Within r2SCAN meta-GGA, the Mössbauer hyperfine parameters of 197Au in intermetallic ScMgAu₂Ga₂ in P-3m1 is found to have a quadrupole splitting (Au) of 3.40 mm/s, a field gradient Vzz (Au) of 32.1 ×10²¹ V/m² and a field gradient's asymmetry (Au) of 0.00.
Within r2SCAN meta-GGA, the Mössbauer hyperfine parameters of 197Au in intermetallic Hf₅Rh₆Au in Immm is found to have a quadrupole splitting (Au) of -0.66 mm/s, a field gradient Vzz (Au) of -6.24 ×10²¹ V/m² and a field gradient's asymmetry (Au) of 0.08.
Within r2SCAN meta-GGA, the 193Ir Mössbauer spectrum of Ir2Ga9 in P21/c is found to have a quadrupole splitting (Ir) of 0.75 mm/s, a field gradient Vzz (Ir) of 4.42 ×10²¹ V/m² and a field gradient's asymmetry (Ir) of 0.79.
Within r2SCAN meta-GGA, the Mössbauer hyperfine parameters of 197Au in intermetallic Sc₅Ir₂Au₂ in Cmce is found to have a quadrupole splitting (Au) of -1.79 mm/s, a field gradient Vzz (Au) of -16.8 ×10²¹ V/m² and a field gradient's asymmetry (Au) of 0.20.
Within r2SCAN+rVV10, the Mössbauer hyperfine parameters of 197Au in Cs₆AuI₂Br₃ in C2/m is found to have a quadrupole splitting (Au) of 0.14 mm/s, a field gradient Vzz (Au) of 1.16 ×10²¹ V/m² and a field gradient's asymmetry (Au) of 0.98.
Within r2SCAN+rVV10, the Mössbauer hyperfine parameters of 193Ir in palladium iridium telluride (PdIrTe₆) in R-3 is found to have a quadrupole splitting (Ir) of -0.51 mm/s, a field gradient Vzz (Ir) of -3.33 ×10²¹ V/m² and a field gradient's asymmetry (Ir) of 0.00.
The Mössbauer hyperfine parameters of 193Ir in IrTe₂Cl in R3m was studied in r2SCAN+rVV10, where its quadrupole splitting (Ir) equals 2.87 mm/s, its field gradient Vzz (Ir) equals 18.6 ×10²¹ V/m² and its field gradient's asymmetry (Ir) equals 0.00.
The Mössbauer hyperfine parameters of 197Au in rubidium palladium gold chloride (RbPdAuCl₆) in Cm was studied in r2SCAN+rVV10, where its quadrupole splitting (Au) equals 0.55 mm/s, its field gradient Vzz (Au) equals 4.84 ×10²¹ V/m² and its field gradient's asymmetry (Au) equals 0.69.
The Mössbauer hyperfine parameters of 197Au in intermetallic NbPtAuZn in P4mm was studied in r2SCAN meta-GGA, where its quadrupole splitting (Au) equals -0.02 mm/s, its field gradient Vzz (Au) equals -0.165 ×10²¹ V/m² and its field gradient's asymmetry (Au) equals 0.00.
The 197Au Mössbauer spectrum of Rh8AuB5 in C2/m was studied in r2SCAN meta-GGA, where its quadrupole splitting (Au) equals -0.39 mm/s, its field gradient Vzz (Au) equals -3.62 ×10²¹ V/m² and its field gradient's asymmetry (Au) equals 0.19.
The Mössbauer hyperfine parameters of 193Ir in iridium aluminum silicide (Ir₂Al₈Si) in C2/m was studied in r2SCAN meta-GGA, where its quadrupole splitting (Ir) equals -1.23 mm/s, its field gradient Vzz (Ir) equals -7.52 ×10²¹ V/m² and its field gradient's asymmetry (Ir) equals 0.59.
The Mössbauer hyperfine parameters of 193Ir in La₈IrAs₃Te₄ in R-3m was studied in r2SCAN+rVV10, where its quadrupole splitting (Ir) equals 0.22 mm/s.
Within r2SCAN meta-GGA, the Mössbauer hyperfine parameters of 193Ir in intermetallic CaTiTaIr₂ in I-4m2 is found to have a quadrupole splitting (Ir) of -4.03 mm/s, a field gradient Vzz (Ir) of -25.9 ×10²¹ V/m² and a field gradient's asymmetry (Ir) of 0.22.
The Mössbauer hyperfine parameters of 193Ir in intermetallic TiMn₃Ir₂Al₂ in P-4m2 was studied in r2SCAN meta-GGA, where its quadrupole splitting (Ir) equals 1.20 mm/s, its field gradient Vzz (Ir) equals 7.81 ×10²¹ V/m² and its field gradient's asymmetry (Ir) equals 0.01.
Within r2SCAN meta-GGA, the Mössbauer hyperfine parameters of 193Ir in intermetallic La₂Ir₂Sn in C2/c is found to have a quadrupole splitting (Ir) of 4.86 mm/s, a field gradient Vzz (Ir) of 29.2 ×10²¹ V/m² and a field gradient's asymmetry (Ir) of 0.71.
The Mössbauer hyperfine parameters of 193Ir in intermetallic YIrGa₃ in P2₁/m was studied in r2SCAN meta-GGA, where its quadrupole splitting (Ir) equals 2.54 mm/s, its field gradient Vzz (Ir) equals 14.8 ×10²¹ V/m² and its field gradient's asymmetry (Ir) equals 0.85.